Compound, Space group, System, Theory, Result
SrMg4La, F-43m, "Mn at the Mg position, 1-in-16 replacement", HSEsol, density of states within about 0.4 eV of the Fermi level 0.656 states/eV per atom; spin polarisation near the Fermi level -3.37 %; net spin moment of the cell 4.803 μB; largest spin moment on one atom 4.791 μB
HfTaS2Te2, -, nanosheet, PBEsol, work function 4.59 eV